First-principles data

At the hybrid DFT (HSE06) level, ZnAl2GeN4 in I-42m shows a largest eigenvalue of the κl tensor at room temperature (HSE06 + BTE) of 83.40 W m⁻¹ K⁻¹. At the DFT (r2SCAN) level, TbMnSi (103) in P4/nmm shows a surface formation energy of 1.59 J/m².